Simulation summary

With PBEsol on HSE06 geometries, we obtain for Al on Ga's site next to interstitial N in wurtzite GaN in P63mc (charge +1, spin 1, about Cs symmetry, nucleus: Ga with 4 N at 1.92 to 1.95 Å, 5.44 Å from the atom with the most spin, mean of 2 alike) (remark: the isotropic part lacks core polarization) a gallium-69 contact hyperfine constant of 10.4 MHz and a dipolar hyperfine coupling T(⁶⁹Ga) (A∥ = A_iso + 2T) of 1.18 MHz.